Calculated properties

formula & system & theory & remark & isotropic C$\bar{1}$3 hyperfine coupling of the atom with the most spin at charge state -1 [MHz] \\
\hline
carbon on the silicon site near the interface of nitrided SiO$_2$ on 4H-SiC(11$\bar{2}$0) & 4H-SiC, 2.3 Å in from interface 1, bonding 3 C + 1 N & HSE06 & one site in one model; this method missed its lab check & 122.9 \\